Calculated properties

compound, space group, system, theory, remark, result
"Si0.5Ge0.5(100)-(2×1), with one H on each dimer atom", -, "band of the Ge-H stretch of GeH bonded to three Si (one mode per cell) at the reacting site after the step Si-H* + Hf(NEtMe)4 → Si-Hf(NEtMe)3* + HNEtMe, 1.2 nm² cell", DFT (PBEsol), one random arrangement of the alloy; the product may have lower forms, mean bond length ⟨r⟩ of the stretching bonds 1.554 Å
non-crystalline La2Hf2O7, -, "reaction Hf-O + H2O → Hf-OH + H-O of one molecule with one Hf-O bond, at one typical bond", r2SCAN+rVV10, this method missed its lab check on reaction energies; a learned potential made the glass; the search is unsure in glasses with a metal; many such bonds gave no path; the energy may include a settling of the glass, "net reaction energy E_rxn (reference: molecule in vacuum and empty glass matrix, negative values favorable) -0.54 eV"
H diffusion along the coincidence interface of Ru(0001) with N-terminated WC-type TaN(0001), -, "matched at 16:13 surface cells, rotated by 13.9°, TaN strained by 2.2% and 2.2%", r2SCAN meta-GGA, this method missed its lab check; an idealized interface, "activation energy for diffusion along [2-1-10] (including any defect formation energy) 0.67 eV; activation energy for diffusion along [01-10] (including any defect formation energy) 0.67 eV; activation energy in the easiest direction minus the bulk value 0.15 eV; E_a,gb(min) − E_a,bulk + ΔE_seg 0.19 eV"
"hydroxylated monoclinic ZrO2(-111), with 4.5 bridging OH per nm²", -, "reaction O-AlMe(OiPr)* + H2O → O-Al(OH)(OiPr)* + CH4 (co-reactant's ligand exchange; following O-H* + AlMe2(OiPr) → O-AlMe(OiPr)* + CH4; the grafted Al is bonded to two O of the surface), simulation cell of area 1.33 nm²", transition-state theory on HSE06-D3(BJ)//r2SCAN+rVV10, r2SCAN+rVV10 missed its lab check on barriers; a higher saddle may lie on the way; the barrier may be largely the molecule's release from another site, decadic logarithm of the rate of passage over the barrier (s⁻¹ per empty site) starting from gas at 1 Torr and 300 °C -0.3; decadic logarithm of the rate of passage over the barrier (s⁻¹ per empty site) starting from gas at 1 Torr and 400 °C -0.1; log_10 k(100 °C) for barrier crossing by the adsorbed reactant (k in s⁻¹) -5.7; log_10 k(200 °C) for barrier crossing by the adsorbed reactant (k in s⁻¹) -1.9; log_10 k(300 °C) for barrier crossing by the adsorbed reactant (k in s⁻¹) 0.6; log_10 k(400 °C) for barrier crossing by the adsorbed reactant (k in s⁻¹) 2.4
wurtzite gallium mononitride, P6_3mc, "calcium–gallium complex (Ca_{Ga}–Ga_{i}), most favourable atomic arrangement for each defect charge", r2SCAN meta-GGA, not checked against measurements, "V_rel (q = 0) 29.9 Å3; biaxial strain coefficient of the formation energy, (001) plane, tensile strain positive, charge state q = 0 -386 meV/%; strain sensitivity of the defect formation energy under [100] uniaxial tensile stress, signed minimum over orientations (q = 0) -183 meV/%; strain derivative of the defect formation energy for uniaxial stress along [100] (tensile strain positive), charge state 0, maximum over defect orientations -80 meV/%"
amorphous gallium-zinc oxide (2:1 Ga:Zn), -, "O atom (of a hydroxyl; neighbours Ga at 1.87 Å (which has 5 O), Ga at 1.98 Å (5 O); H at 0.980 Å; 0.98 Å from the defect) at interstitial H (charge +1; as a hydroxyl; nearest metals Ga at 2.4 Å, Zn at 2.5 Å, Ga at 2.6 Å, Ga at 3.0 Å and Ga at 3.1 Å)", LAK with a full core hole on r2SCAN geometries, such values missed their lab check; a learned potential made the glass, O K-edge NEXAFS onset shift referenced to the same atom without the defect 1.89 eV; shift in the center of gravity of the O K-edge absorption relative to the same atom without the defect 1.02 eV
α-Al2O3, R-3c, "Ca on Al's site, charge +2, spin 3/2, about C3 symmetry, nucleus: Ca with 6 O at 2.16 to 2.27 Å, part of the defect, 4.12 Å from the atom with the most spin", PBEsol on HSE06 geometries, the ground state is unsure, ⁴³Ca nuclear quadrupole coupling constant -1.75 MHz; site spin magnetisation (Voronoi-cell integration) 0.041 electrons
"2H-WS2:I (P63/mmc, [I] = 7.7×10²⁰ cm⁻³, 2.08% of S sites)", -, "layered bulk, periodic dopants (q = 0), undoped r2SCAN+rVV10 cell, w/o SOC", r2SCAN on r2SCAN+rVV10 geometries, not checked against measurements; its carriers are neither clearly free nor bound, calculated doping-induced change in the separation of the host-like conduction and valence band edges -0.083 eV
MoO2(acac)2 adsorbed on Mo(110) precovered with 1.1 acac per nm², -, "1.75 nm² cell, acac: acetylacetonate", rev-vdW-DF2, the program warned about an electronic state; the search may have missed a lower arrangement of the layer, net QTAIM charge on the adsorbate -3.23 e; adsorption-induced work function change -0.69 eV; highest unscaled harmonic adsorbate frequency ω_max 3108 cm^-1
conversion of adsorbed CH3C(O)O and adsorbed oxygen into adsorbed CH2C(O)O and adsorbed OH on Ir(100), -, -, rev-vdW-DF2, "the barrier may be too low, as DFT didn't follow the whole path", "r(C···H) of the scissile bond in the transition structure 1.57 Å; length of the forming H-O bond in the transition state 1.11 Å; absolute value of the transition-state imaginary frequency, frozen slab 451 cm^-1; q_ads(TS), net Bader charge -1.21 e; ZPE correction to the forward barrier -0.14 eV"
otherwise clean Si(001)-(2×1), -, "reaction CH3* → CH2* + H* (decomposition of an adsorbed fragment; the group's H moves to a surface Si atom that is bonded to its site, and its C atom bonds to a surface Si atom that is bonded to its site) at neighbouring atoms of two dimers in one row (Si-CH3 and Si-H), simulation cell of area 2.36 nm²", r2SCAN+rVV10, -, saddle-point distance R(H···Si) of the bond formed in the reaction 1.57 Å; saddle-point distance R(C···Si) of the bond formed in the reaction 2.24 Å; saddle-point distance R(C···H) of the bond broken in the reaction 1.57 Å; lower bound for the imaginary frequency ν‡ at the saddle point 901 cm^-1
OH-terminated α-cristobalite SiO2(101) bearing 4.9 single Si–OH groups per square nanometer, -, "Ta atom (in C6H18N3Ta; bonded to 3 N, and to O of the surface) of the adsorbed product of the step O-Ta(NMe2)4* + H → O-Ta(NMe2)3* + HNMe2 (earlier: Ta(NMe2)5 binds at O-H and loses NMe2 as HNMe2), at a coverage of 0.61/nm²", r2SCAN ΔSCF on r2SCAN+rVV10 geometries, "its lab check passed, but had no case like this; its calibration, in a metal, may not carry over; the product may have lower forms; about the mean of a spin-split line; less sure for a transition metal in a compound", "Ta 4f7/2 binding energy (referenced to the vacuum level of the adsorbate-free surface, calibrated to one measured line) 29.70 eV"
"zinc-blende ZnS(110), with one H2S for each top Zn, a third of them split into SH and H", -, "In atom (in C2H6In; bonded to 2 C, and to 2 S of the surface) of the adsorbed product of the step S-H* + InMe3 → S-InMe2* + CH4, coverage 0.82 per nm²", PBEsol ΔSCF on r2SCAN+rVV10 geometries, "its lab check passed, but had no case like this; the surface is metastable, as it has a lower form; its calibration, in a metal, may not carry over; the product may have lower forms", "In 3d5/2 binding energy (referenced to the vacuum level of the adsorbate-free surface, calibrated to one measured line) 449.35 eV"
an extra Y atom in hydrogenated amorphous silicon carbonitride (SiCN:H) with 21% H, -, "charge +2, Fermi level at mid-gap, mean over cells' lowest sites", HSE06 on r2SCAN geometries, not checked against measurements; the glass is a bond-switching model; the guest binds to a flaw of the glass in some cells; the glass settled further in some cells; charge or spin leaves the guest in some cells, formation energy with μ_Y set to the energy of an isolated Y atom -5.20 eV
interstitial O near the interface of Al2O3 on GaN(0001), -, "2.9 Å into the amorphous Al2O3 from interface 2, the N face, (000-1), of GaN against Al2O3, bonded to 2 Al + 1 O at charge 0, bonded to 4 Al at charge -2", HSE06 hybrid DFT, one site in one model; a metastable level; its depth differs with its charge; this method missed its lab check; includes rebonding, "optical (vertical) defect level for charge -1 → -2, referenced to the valence band edge of GaN 3.12 eV; relaxation energy after the vertical transition from charge -1 to -2 2.36 eV; mass-weighted atomic displacement on charge capture or emission, ΔQ (-1/-2) 7.0 amu^½ Å"
cadmium(II) telluride (CdTe), F-43m, "compression ∥ [110], all other σ_ij = 0", r2SCAN meta-GGA, past the first instability in r2SCAN, compressive true stress σ_true at 24% compressive strain 13.6 GPa
wurtzite-type AlN with calcium substituted on 16.7% and zirconium on 16.7% of the cation sites, -, "ε = +1% (biaxial), (0001) film, Al32Ca8Zr8N48 SQS supercell, collective wurtzite-to-wurtzite inversion via the layered-hexagonal geometry", HSE06 on r2SCAN+rVV10 geometries, -, calculated band gap (at the transition state) 1.64 eV
nickel monosilicide (NiSi), Pnma, "iridium-on-nickel substitution (IrNi), rich limits from the elemental reference phases or the onset of spontaneous vacancy formation, neglecting secondary compound phases", PBEsol on r2SCAN geometries, not checked against measurements, dissolution energy of Ir from bulk Ir (Ni-rich) -0.29 eV; dissolution energy of Ir from bulk Ir (Si-rich) -1.47 eV
elementary reaction cyclo[C(CH2)CHCCHCH]_ads → cyclo[C(CH2)CCCHCH]_ads + H_ads over Al-terminated D023-type ZrAl3(110), -, -, harmonic transition-state theory on RPBE//rev-vdW-DF2, -, "log10 of the rate constant of the forward reaction in s⁻¹ at 200 °C 4.7; log10 of the rate constant of the forward reaction in s⁻¹ at 300 °C 6.1; log10 of the rate constant of the forward reaction in s⁻¹ at 400 °C 7.2; log10 k_b (s⁻¹ per site, unit coverages) at 300 °C 4.6"
cyclo[C(CH3)(SiCl)CHCHCHCH] on the Si-terminated (021) surface of ZrSi2 (c < a < b setting), -, -, rev-vdW-DF2, -, net QTAIM charge on the adsorbate -0.95 e; adsorption-induced work function shift Δφ for a surface area of 0.92 nm² per adsorbate -0.47 eV; highest unscaled harmonic adsorbate frequency ω_max 3125 cm^-1
polar orthorhombic Hf0.5Zr0.5O2 (space group Pca2_1) with 6.25% of the cations replaced by La and 6.25% by Ta, -, "on a (001) polar-phase template at -2% epitaxial strain, in its own energetically favored orientation, one Hf14Zr14La2Ta2O64 quasirandom configuration", r2SCAN meta-GGA, not checked against measurements, total energy relative to the ferroelectric orthorhombic (Pca2_1) film -20.3 meV per formula unit
the gas-phase ligand exchange Al(CH3)2Cl + SiCl(CH3)3 → Al(CH3)Cl2 + Si(CH3)4, -, -, ωB97M-V//ωB97X-D3(BJ), -, Eckart tunneling coefficient of the highest-lying transition state at 100 °C 1; Eckart tunneling coefficient of the highest-lying transition state at 200 °C 1; Eckart tunneling coefficient of the highest-lying transition state at 300 °C 1; Eckart tunneling coefficient of the highest-lying transition state at 400 °C 1
intermediate complex on the reactant side of the transition state for the gas-phase insertion Ta(CH3)3Cl2 + GeH2 → Ta(GeH2CH3)(CH3)2Cl2, -, spin multiplicity 1, ωB97X-D3(BJ), -, Ta-C bond length (bond that breaks during the reaction) 2.18 Å; MBO of the Ta–C bond that breaks in the reaction 1.13; Ta-Ge internuclear distance for the bond formed in going from reactants to products 2.83 Å; bond order (Mayer) of the Ta–Ge bond formed on going from reactants to products 0.45; Ge-C internuclear distance for the bond formed in going from reactants to products 3.38 Å; bond order (Mayer) of the Ge–C bond formed on going from reactants to products 0.02
bilayer of MoSiGeN4 (N-Si-N-Mo-N-Ge-N from the bottom) on MoSiGeN4 (N-Ge-N-Mo-N-Si-N from the bottom) in AbBcBbA BaAcAaB stacking, -, "site order: bottom to top, uppercase = anion", rev-vdW-DF2, not checked against measurements, calculated band gap 1.31 eV
aqueous [Y(C2H3O2)(OH)(H2O)5]⁺, -, "dodecahedral, singlet, ligand bound by 2 carboxyl O; ligand, in any protonation state: acetate", ωB97M-V/SMD//B3LYP-D4 with 12 explicit outer waters, -, net intrinsic atomic orbital charge of the outer-sphere water molecules 0.21 e
the reaction RuCp2* + H* → Ru(Cp)* + CpH* on Al-terminated RuAl(100) precovered with 16.1 H per nm², -, 1.61 nm² cell, rev-vdW-DF2, DFT didn't follow the whole path, "r(Ru···C) of the scissile bond in the transition structure 2.30 Å; length of the forming C-H bond in the transition state 2.56 Å; absolute value of the transition-state imaginary frequency, frozen slab 73 cm^-1; q_ads(TS), net Bader charge -1.78 e; ZPE correction to the forward barrier -0.16 eV"
amorphous 1:3:6 indium-gallium-zinc oxide, -, "O atom (bonded to 4 Zn; 2.82 Å from the defect) at interstitial H (charge -1; as H on metal; nearest metals Zn at 1.6 Å, Zn at 1.7 Å, Zn at 2.8 Å, Zn at 2.8 Å and Ga at 2.9 Å)", r2SCAN meta-GGA, "not checked against measurements; a learned potential made the glass; usually not the lowest form at this charge; includes a lasting rearrangement of the glass; without the cell's charged background, about 0.2 eV higher per unit of positive charge; with the core hole its sign may differ", "O 1s binding energy shift without final-state effects, relative to the O average in the defect-free film -0.37 eV; initial-state O 1s core-level binding energy shift relative to the same atom in the defect-free structure -0.20 eV"
the gas-phase protolysis Sn(CH3)2(OH)2 + H2O → Sn(CH3)(OH)3 + CH4, -, -, ωB97M-V//ωB97X-D3(BJ), this method missed its lab check on activation energies, "ΔH‡ (298 K, singlet path, vs. separated reactants) 123.8 kJ/mol"
Cl-containing As vacancy near the interface of Al2O3 on an As-terminated In0.5Ga0.5As(001) surface, -, "d = 1.1 Å into In0.5Ga0.5As, interface 1: upper As-term. In0.5Ga0.5As(001)/Al2O3", r2SCAN meta-GGA, one site in one model; not checked against measurements, "passivation reaction energy E_r (products minus reactants) using Cl2 molecules as the reference, with the Fermi level halfway between the In0.5Ga0.5As band edges -2.77 eV; passivation energy ΔE_pass with HCl as precursor and 1/2 H2 as by-product (negative = exothermic), E_F at midgap of In0.5Ga0.5As -1.80 eV"
"NiAl-on-NiAl(100) thermal ALD (Al-terminated starting surface, NiCl2 pulse, then AlCl3 pulse, then H2 pulse)", -, "doses: 10 Pa for 2 s then 100 Pa for 10 s then 100 Pa for 10 s, with 5 s purges", a mean-field microkinetic model on RPBE//rev-vdW-DF2 (worse than guessing on published processes), "this model missed its lab check; growth may be false or begin too cold, as the functionals may put it too far downhill; growth from the precursor alone may be false; self-limited growth, off the film's composition", net per-cycle Al growth at 400 °C 0.026 atoms/nm²; net per-cycle Ni growth at 400 °C 1.2 atoms/nm²
zinc-blende gallium monoarsenide, -, "silicon–vacancy complex (SiAs–VGa), charge -1, spin 1/2, about Cs symmetry, nucleus: As with 3 Ga at 2.46 Å, with the most spin", r2SCAN on HSE06 geometries, this charge is never the stable one, ⁷⁵As nuclear quadrupole coupling constant 110 MHz; site spin magnetisation (Voronoi-cell integration) 0.548 electrons
ordered Hf0.5Zr0.5O2, Pc, "fluorine–lanthanum complex (FO–LaHf), polar orthorhombic phase, Hf and Zr in alternate (001) planes, charge +1, spin 1/2, on the O site with 1 Hf and 2 Zr at a mean 2.11 Å, about C1 symmetry, nucleus: F with 2 Zr at 2.12 to 2.21 Å and 1 La at 2.45 Å, part of the defect, 3.41 Å from the atom with the most spin", HSE06 hybrid DFT, "a lower, rearranged state exists", site spin magnetisation (Voronoi-cell integration) 0.000 electrons